DFT results

With rev-vdW-DF2, we obtain for CCCHCHCHCC on Mo(110) a shortest C–Mo bond length between adsorbate and surface of 2.02 angstrom and a longest carbon-carbon bond length in the adsorbate of 1.43 angstrom.